{"formula": "gas-phase reaction Al(CH3CH(CH2)CH3)2(N(CH3)2) → Al(CH3CH(CH2)CH3)(N(CH3)2) + CH3CH(CH2)CH3", "xc": "a collision-limit estimate on r²SCAN-D4//PBE0-D3(BJ) with Lindemann falloff", "remark": "not checked against measurements", "lg(k_upper / s⁻¹) at 300 °C, 100 Pa of N₂": -6.8}
{"formula": "RuO4 adsorbed on bare α-quartz SiO2(0001), closed by siloxane bridges", "case": "coverage 0.70 per nm², intact", "xc": "rev-vdW-DF2//r²SCAN+rVV10", "remark": "not checked against measurements", "E_slab+ads − E_slab − E_ads,free [eV]": -0.26}
{"formula": "rhodium monotelluride", "sg": "P6₃/mmc, No. 194", "case": "relaxed using the r2SCAN functional", "xc": "LAK", "a-axis ρ₀λ figure of merit in the constant-mean-free-path approximation [×10⁻¹⁶ Ω m²]": 12.9, "ρλ along the c axis at constant λ [×10⁻¹⁶ Ω m²]": 7.75, "ratio λ/⟨σ⟩ of mean free path to direction-averaged conductivity (constant λ) [×10⁻¹⁶ Ω m²]": 10.6}
{"formula": "the bcc Mo(110) / about 15 Å of melt-quenched TiN / bcc Mo(110) junction", "case": "the lowest in energy of 3 small samples, listed from the bottom up, close-packed rows parallel", "xc": "r2SCAN meta-GGA", "remark": "a learned potential made the glass", "mean Bader charge of the interlayer's Ti atoms [e]": 1.64, "mean Bader charge of the interlayer's N atoms [e]": -1.72}
{"formula": "gas-phase dissociative electron attachment e⁻ + SiH2(tBu) → SiH(tBu) + H⁻", "xc": "PBE0-D3(BJ)//ωB97X-D3(BJ)", "remark": "not checked against measurements", "thermodynamic energy threshold E_thr at 0 K [eV]": 2.33}
{"formula": "elementary step PF₃* + * → PF₂* + F* on Rh(211)", "xc": "harmonic transition-state theory on rev-vdW-DF2", "remark": "this method missed its lab check on barriers", "decadic logarithm of the forward rate coefficient in s⁻¹ at 200 °C": 5.9, "decadic logarithm of the forward rate coefficient in s⁻¹ at 300 °C": 7.0, "decadic logarithm of the forward rate coefficient in s⁻¹ at 400 °C": 7.9, "log10 of the backward rate constant in site⁻¹ s⁻¹ at 300 °C and unit coverages": 5.7, "common logarithm of the reaction probability per molecule striking the surface from the gas at 300 °C": 0.0}
{"formula": "Al(N(CH₃)₂)I on the Al-terminated Al₃Ta(110) surface", "xc": "RPBE//rev-vdW-DF2", "remark": "the same calculation in rev-vdW-DF2 missed its lab check", "ΔEf (vs. Al(s), CH₄(g), NH₃(g), HI(g), H₂(g)) [eV]": 0.20}
{"formula": "purple gold", "sg": "Fm-3m, No. 225", "case": "fluorite lattice, pulled along [100], free to deform laterally and in shear", "xc": "r2SCAN meta-GGA", "remark": "past the first instability in r2SCAN", "spacing of the Al-Al neighbours stretched most by the load at 17.5% strain in tension [Å]": 3.528, "spacing of the Al-Al neighbours stretched most by the load at 20% strain in tension [Å]": 3.603, "spacing of the Al-Al neighbours stretched most by the load at 22.5% strain in tension [Å]": 3.678, "spacing of the Al-Al neighbours stretched most by the load at 25% strain in tension [Å]": 3.753, "spacing of the Al-Al neighbours stretched most by the load at 27.5% strain in tension [Å]": 3.829, "spacing of the Al-Al neighbours stretched most by the load at 30% strain in tension [Å]": 3.904}
{"formula": "amorphous mixed oxide of indium, gallium and zinc in the atomic proportions 1:3:2", "case": "Ga atom (bonded to 4 O; to 5 O without the defect; 2.34 Å from the defect) at interstitial H (charge -1; as a hydroxyl; nearest metals Ga at 2.3 Å, Zn at 2.6 Å, Ga at 2.7 Å, Zn at 2.9 Å and Zn at 3.3 Å)", "xc": "r2SCAN meta-GGA", "remark": "not checked against measurements; a learned potential made the glass; metals trap two of the electrons, and in HSE06 such forms are almost never as stable as charge +1; without the cell's charged background, about 0.2 eV higher per unit of positive charge; with the core hole its sign may differ", "Ga 1s XPS binding energy shift (initial-state approximation) referenced to the mean of all Ga sites in the defect-free film [eV]": 0.18, "initial-state contribution to the Ga 1s binding energy shift, referenced to the same atom with no defect present [eV]": 0.09}
{"formula": "bare Al(111)", "case": "Cl atom (bonded to Ti, and to Al of the surface; one of 2 alike) of intact adsorbed TiCl4, coverage 0.91 per nm²", "xc": "r²SCAN on r²SCAN+rVV10 geometries", "Bader effective charge of chlorine in the ground state [e]": -0.79, "Bader charge of Cl with the core hole (hole charge included) [e]": -0.12, "gain in QTAIM electron population of the adsorbate due to the core hole (exaggerates the charge transfer)": 0.55}
{"formula": "an isolated pair of neutral Cs and W atoms", "case": "lowest electronic state found, relative to the separate atoms", "xc": "scalar-relativistic CCSD(T)", "remark": "not checked against measurements", "E_int at R = 0.4 Å [eV]": 8621.8, "E_int at R = 0.8 Å [eV]": 814.0, "E_int at R = 0.9 Å [eV]": 507.7, "E_int at R = 1 Å [eV]": 326.4, "E_int at R = 1.1 Å [eV]": 213.3}
{"formula": "(ZnBr₂)2(g) → 2 ZnBr₂(g)", "xc": "r²SCAN-D4//ωB97X-D3(BJ)", "remark": "not checked against measurements", "bond strength (BDE, 0 K) [eV]": 0.93}